| Crystal | Symmetry | Case | Theory | Remark | Result |
|---|---|---|---|---|---|
| amorphous InGaZnO4 of low density (5.24 g/cm³) | - | O atom (bonded to 1 In, 1 Ga and 1 Zn at 1.85 to 2.09 Å), defect-free, quenched sample 2 | r2SCAN | such values missed their lab check; a learned potential made the glass | ¹⁷O NMR quadrupolar coupling parameter C_Q -2.91 MHz; asymmetry η<sub>Q</sub> of the quadrupole coupling tensor 0.80 |
| dried non-crystalline SiO<sub>2</sub> with strained, surface-exposed Si and free OH at an areal density of 1.4 nm⁻² | - | O atom (bonded to C, and to Si of the surface) of intact adsorbed acetylacetone (enol), coverage 0.69 per nm² | r²SCAN on r²SCAN+rVV10 geometries | one small patch, and a learned potential made the glass; the surface is metastable, as it has a lower form; at best metastable, as a reacted form is lower | O Bader charge (ground state) -1.37 e; Bader charge of O with the core hole (hole charge included) -0.80 e; gain in QTAIM electron population of the adsorbate due to the core hole (exaggerates the charge transfer) 0.16 |
| Si-I | - | palladium–hydrogen defect pair (Pd<sub>Si</sub>–H<sub>i</sub>), net spin 1 μB at charge 0 and 0 μB at charge -1 | HISS | the spin is unsure; this method missed its lab check | trap level E<sub>t</sub> − E<sub>v</sub> (0/-1) 1.04 eV; trap depth E<sub>c</sub> − E<sub>t</sub> (0/-1) 0.39 eV |
| bare C54-phase TiSi<sub>2</sub>(001) | - | bis(cyclopentadienyl)ruthenium adsorbed, 1.57 nm² cell | transition-state theory on optB88-vdW//r²SCAN+rVV10 | not checked against measurements; includes a rearrangement of the surface; the adsorbed molecule has a nearly broken bond; the slab has a lower form | Arrhenius activation energy E<sub>a</sub>,des for desorption of the intact molecule, T = 250 °C 2.17 eV; log10 k<sub>des</sub> (k<sub>des</sub> in s⁻¹) for desorption of the intact molecule at 150 °C -9.0; log10 k<sub>des</sub> (k<sub>des</sub> in s⁻¹) for desorption of the intact molecule at 250 °C -4.1; log10 k<sub>des</sub> (k<sub>des</sub> in s⁻¹) for desorption of the intact molecule at 350 °C -0.7; log10 k<sub>des</sub> (k<sub>des</sub> in s⁻¹) for desorption of the intact molecule at 450 °C 1.6 |
| freestanding HfO<sub>2</sub> membrane with (010) faces and 6 cation layers, derived from the monoclinic P21/c polymorph | - | bare | HSE06 on r²SCAN+rVV10 geometries | not checked against measurements | surface energy σ (mean of both faces) 1.43 J/m^2; energy difference E − E<sub>m</sub> (m: bulk monoclinic P21/c phase) 392.3 meV per cation; abs. face-to-face vacuum-level offset 0.00 eV |
| the reaction BHN(CH3)2* → BN(CH3)2* + H* on Mo(321) | - | - | harmonic transition-state theory on optB88-vdW//rev-vdW-DF2 | the same calculation in rev-vdW-DF2 missed its lab check on barriers | log10 k<sub>f</sub>(200 °C) in s⁻¹ 11.6; log10 k<sub>f</sub>(300 °C) in s⁻¹ 11.8; log10 k<sub>f</sub>(400 °C) in s⁻¹ 12.0; log10 of the backward rate constant in site⁻¹ s⁻¹ at 300 °C and unit coverages 7.9 |
| bare Ru(0001) surface | - | methoxo(methyl)bis(methylcyclopentadienyl)hafnium adsorbed, 1.01 nm² cell | r²SCAN+rVV10 | crowded by its periodic images; the adsorbed molecule has a nearly broken bond | minimum interatomic distance between Hf of the adsorbed molecule and Ru of the substrate surface 2.86 Å; minimum interatomic distance between C of the adsorbed molecule and Ru of the substrate surface 2.14 Å; minimum interatomic distance between H of the adsorbed molecule and Ru of the substrate surface 1.84 Å; max. Δd/d<sub>0</sub> of the molecule's Hf-C bonds on adsorption 27 %; net QTAIM (Bader) charge of the adsorbed species -0.10 e |
| the gas-phase dissociation C6F12O → i-C3F7 + CF3CF2CO | - | parent molecule: perfluoro(2-methyl-3-pentanone) | PBE0-D3(BJ)//ωB97X-D3(BJ) | not checked against measurements | bond dissociation energy D_0 3.02 eV |
| a-Si<sub>3</sub>N<sub>4</sub> with 4.3 NH<sub>2</sub>/nm² and 4.3 NH/nm² | - | reaction N-H* + Ru(tmm)(CO)3 → N-Ru(CO)3(tmm·H)* (Ru(tmm)(CO)3 = tricarbonyl(trimethylenemethane)ruthenium) at a full inhibitor layer of HCOOH (bound by HCOOH + NH2* → CHO2* + NH3; 4.3 per nm²), less one molecule per cell,, 1.16 nm² cell | optB88-vdW//r²SCAN+rVV10 | not checked against measurements; its edge-sharing tetrahedra may be unusually reactive; one patch of a glass that a learned potential made; the slab has a lower form | reaction energy before product desorption, relative to the separated reactants -0.25 eV |
| otherwise H-covered Ge(110) | - | reaction AsH3(g) → AsH2* + H* (dissociative adsorption) at two bonded surface atoms (bare Ge and bare Ge), 1.36 nm² cell | HSE06-D3(BJ)//r²SCAN+rVV10 with a CCSD(T) cluster correction | not checked against measurements | ΔE<sub>ads</sub> before reaction (negative if bound) -0.73 eV; reaction energy relative to the separated reactants -1.95 eV |
| bare Co(0001) | - | C atom (in C6H6N; bonded to N and 2 C, and to Co of the surface) of the adsorbed product of the step aniline → NHPh* + H* (aniline dissociates at a bond to H), coverage 1.19 per nm² | RPBE ΔSCF on r²SCAN+rVV10 geometries | its lab check passed, but had no case like this; the product may have lower forms | binding energy of the C 1s photoemission line (zero at the Fermi level, calibrated using one measured line) 285.28 eV |
| Mo_5 cluster on the clean α-Al<sub>2</sub>O<sub>3</sub>(0001) surface | - | unreacted with the surface | rev-vdW-DF2 | the same calculation in r2SCAN+rVV10 missed its lab check; the program warned about an electronic state; the flat form isn't level | energy of the heaped or upright form less the flat-lying form -0.43 eV |
| TiAl | P4/mmm | free-standing 0.78 nm diameter [001] nanowire, indices of the four-atom cell, 12 atoms per repeat, as Al6Ti6, 300 K, current along the wire | PBEsol on rescaled r²SCAN geometries | not checked against measurements; very sensitive to the Fermi level | ballistic conductance at E − E<sub>F</sub> = -0.2 eV 5.83 G₀; ballistic conductance at E − E<sub>F</sub> = -0.1 eV 4.40 G₀; ballistic conductance at E − E<sub>F</sub> = +0.1 eV 2.95 G₀; ballistic conductance at E − E<sub>F</sub> = +0.2 eV 5.59 G₀ |
| Nb-doped In<sub>2</sub>O<sub>3</sub> (Ia-3, 6.25% of In sites substituted, 1.9×10²¹ cm⁻³) | - | periodic array of neutral dopants, site beside 6 O, at the undoped r2SCAN lattice, site symmetry 2, no spin-orbit coupling | TASK on r²SCAN geometries | not checked against measurements; another form is close in energy, and other methods may prefer it | Fermi-surface spectral weight of the unfolded band 75 %; relative Nb weight in the band's Fermi-surface states 14 %; host band weight on the substitution site before doping (at the Fermi surface) 3.3 % |
| amorphous Si<sub>28</sub>B<sub>6</sub>P<sub>4</sub>O<sub>75</sub> (BPSG, 3 B : 2 P : 14 Si) | - | reaction P-O + H2O → P-OH + H-O of one molecule with one P-O bond, at one 1.56 Å bond picked as typical, with the attacked P bonded to 4 O, and the leaving O to 1 P and 1 Si at an angle of 151° to the bond | r²SCAN+rVV10 | this method missed its lab check on reaction energies; the glass is a bond-switching model | G(products) − G(reactants) at 25 °C with each gas at 1 bar -0.02 eV; G(products) − G(reactants) at 400 °C with each gas at 1 bar 0.59 eV; G(products) − G(reactants) at 900 °C with each gas at 1 bar 1.37 eV |